Within strained cells' stresses (r²SCAN+rVV10), rhombohedral SnSb2Te4 [R-3m, rhombohedral] is found to have an input longitudinal modulus for the AMSET calculation of 63 GPa.
The (210) surface plane of rock salt indium(III) phosphide [Fm-3m, cubic] was studied in r2SCAN, where its γ_surf equals 0.6 J m-2. In experiments on InP (F-43m), the surface energy is 0.86 J/m² ((110) face, fracture surface energy).
hexagonal SrIrSnH2 [P63/mmc, hexagonal] was studied in Meep, on r²SCAN, where its 248 nm extinction ratio as a wire-grid polarizer equals 22.7 dB and its 248 nm transmittance as a wire-grid polarizer equals 44 %.
Within r2SCAN, hexagonal Ba4Ta2O9 [P63/m, hexagonal] is found to have a theoretical electronic band gap of 4.6 eV.
orthorhombic ScTiN [Pmc21, orthorhombic] was studied in r2SCAN, where its largest local moment equals 1.30 Bohr magnetons, its magnetization equals 0.00 T, its magnitude of the spin polarisation of the Fermi-level density of states equals 0.00 % and its lowest energy among non-FM spin configurations, referenced to FM equals -10 meV per magnetic atom.
rhombohedral Cu3ScSe3 [R-3, rhombohedral] was studied in HSE06, where its total magnetic moment per atom equals 0.0 Bohr magnetons per atom.
monoclinic Mg3SeS2 [C2/c, monoclinic] was studied in r2SCAN, where its total magnetic moment per atom equals 0.0 Bohr magnetons per atom.
Within Boltzmann equation in r²SCAN, monoclinic Gd3BiO3 [C2/m, monoclinic] is found to have a ratio of coherence conductivity κc to total lattice thermal conductivity κL at 300 K (BTE with the r2SCAN functional) of 8.07 % and a mean fractional phonon linewidth ⟨Γ/ω⟩ at T = 300 K from r²SCAN of 3.2 %.
orthorhombic ZnSnAsP [I212121, orthorhombic] (temperature: 300, mass of: Zn, mass: 24.3) was studied in Boltzmann equation in r²SCAN+rVV10, with Zn's mass set to 24.3, where its directionally averaged κL at 300 K from the r2SCAN phonon BTE with one element's mass altered equals 18.04 W/m-K, its maximum directional κL at 300 K from the r2SCAN phonon Boltzmann transport equation with one element's mass modified equals 18.95 W/m-K, its lattice thermal conductivity along the least conductive direction at 300 K (BTE, r2SCAN, one element's atomic mass modified) equals 16.91 W/m-K, its lattice thermal conductivity anisotropy κ_max/κ_min at 300 K with one element's mass changed (BTE, r2SCAN) equals 1.12, its orientationally averaged lattice thermal conductivity κl at 300 K with monoisotopic elements and mass substitution on one species (Peierls–Boltzmann equation, r2SCAN) equals 18.83 W/m-K and its r²SCAN BTE mode-averaged phonon linewidth normalized by frequency at 300 K with mass substitution on one element equals 0.80 %.
Within r2SCAN, monoclinic Ni2ZnB [C2/m, monoclinic] is found to have a total magnetic moment per atom of 0.0 Bohr magnetons per atom.
Within anisotropic Eliashberg theory in PBEsol, orthorhombic TiSn2 [Fddd, orthorhombic] is found to have a critical temperature within the anisotropic Migdal–Eliashberg formalism of 1.8 K.
tetragonal AgIn2AsTe2 [I-4m2, tetragonal] was studied in Boltzmann equation in r²SCAN, where its ratio of coherence conductivity κc to total lattice thermal conductivity κL at 300 K (BTE with the r2SCAN functional) equals 2.95 % and its mean fractional phonon linewidth ⟨Γ/ω⟩ at T = 300 K from r²SCAN equals 3.2 %.
cubic La3Au3Sb4 [I-43d, cubic] was studied in phonons at Γ and the response to a field (r²SCAN), where its static dielectric constant used in AMSET equals 28.7 and its effective polar-mode energy Epo equals 13 meV.
rhombohedral SrGe(BO3)2 [R-3, rhombohedral] was studied in r2SCAN, where its average volume per atom equals 11 Å³ per atom.
tetragonal Cu2MgSnTe4 [I-42m, tetragonal] was studied in r²SCAN's bands fitted to HSE06's (with spin-orbit coupling), where its electronic band gap used (HSE06 hybrid functional, spin-orbit effects included) equals 0.71 eV.
wurtzite-stannite copper cadmium germanium sulfide was studied in Boltzmann equation in r²SCAN, where its ratio of coherence conductivity κc to total lattice thermal conductivity κL at 300 K (BTE with the r2SCAN functional) equals 2.76 %, its highest-to-lowest directional ratio of lattice thermal conductivity κl at 300 K obtained by solving the BTE with r2SCAN force constants equals 1.29, its minimum principal component of κph(300 K) from the BTE at the r²SCAN level equals 3.77 W/m-K, its r2SCAN BTE mode-averaged phonon linewidth normalized by frequency at 300 K equals 2.72 % and its orientation-averaged phonon thermal conductivity at 300 K from r²SCAN Boltzmann transport calculations equals 4.46 W/m-K.